1. TaTi3Mo5 [Cm, no. 8]: DFT-PBEsol ΔH_f -0.10 eV/atom
2. Ti2Cr2AlC3 MAX phase: AM05 (remark: doubtful: it includes the strain energy of another functional's geometry) ΔH_f -0.57 eV/atom
3. ordered HfNbSe1.5S0.5Te2 [P1, no. 1]: rVV10 ΔH_f -0.80 eV/atom
4. MgSn7O8 [Amm2, no. 38]: rMS-RPBEl (remark: doubtful: it includes the strain energy of another functional's geometry) ΔH_f -1.25 eV/atom
5. UPtAl [P-62m, no. 189]: DFT-PBEsol ΔH_f -0.57 eV/atom
6. NbMoCuAl3 [P63mc, no. 186]: DFT-r2SCAN ΔH_f -0.38 eV/atom
7. La3PdGe3 [Imm2, no. 44]: BEEF-vdW (remark: doubtful: it includes the strain energy of another functional's geometry) ΔH_f -0.83 eV/atom
8. Pb2CdSe2Te [Immm, no. 71]: DFT-PBEsol ΔH_f -0.43 eV/atom
9. Si3GeS4 [Cm]: r2SCAN+D3(BJ)-ATM (remark: doubtful: it includes the strain energy of another functional's geometry) ΔH_f -0.49 eV/atom
10. SnTe2 [Pa-3, no. 205]: DFT (LDA) (remark: doubtful: it includes the strain energy of another functional's geometry) ΔH_f -0.06 eV/atom
11. Y2S3 [Pnma]: MACE-MPA-0 (machine-learned potential) ΔH_f -2.08 eV/atom; vs lab value: Y2S3 (P21/m): formation enthalpy -1180 kJ/mol (298 K)
12. Ca2Mg3Zn [P63/mmc]: OFR2 (remark: doubtful: it includes the strain energy of another functional's geometry) ΔH_f -0.14 eV/atom